{"compound": "6H-barium ruthenium trioxide", "system": "neutral O monovacancy (V_O), O-rich regime", "method": "r²SCAN", "defect formation enthalpy ΔH_f [eV]": 3.4}
{"compound": "Gd2Mo3O12", "space_group": "C2/c", "system": "neutral Mo vacancy, Mo-rich", "method": "r2SCAN+U", "defect formation enthalpy ΔH_f [eV]": 10.3}
{"compound": "ordered Mg0.5Hg0.25Cd0.25S", "space_group": "I-42m, tetragonal", "system": "neutral S monovacancy (V_S), S-rich regime", "method": "r²SCAN", "defect formation enthalpy ΔH_f [eV]": 2.6}
{"compound": "lanthanum bismuth telluride LaBi3Te6", "space_group": "P21/m, monoclinic", "system": "neutral Te monovacancy (V_Te), Te-rich regime", "method": "r2SCAN+rVV10", "defect formation enthalpy ΔH_f [eV]": 1.6}
{"compound": "Mg-Ag-Ga compound Mg3Ag6Ga", "space_group": "P21/m, monoclinic", "system": "neutral Ag monovacancy (V_Ag), Ag-rich regime", "method": "r²SCAN", "defect formation enthalpy ΔH_f [eV]": 0.4}
{"compound": "niobium gallium nitride Nb3GaN", "space_group": "Cmcm, orthorhombic", "system": "neutral N monovacancy (V_N), N-rich regime", "method": "r²SCAN", "defect formation enthalpy ΔH_f [eV]": 3.1}
{"compound": "rubidium silver niobium telluride Rb2AgNbTe4", "space_group": "Fddd, orthorhombic", "system": "neutral Ag monovacancy (V_Ag), Ag-rich regime", "method": "r2SCAN+rVV10", "defect formation enthalpy ΔH_f [eV]": 1.3}
{"compound": "ZrRhSi2", "space_group": "Pnma", "system": "neutral Rh vacancy, Rh-rich", "method": "r²SCAN", "defect formation enthalpy ΔH_f [eV]": 2.8}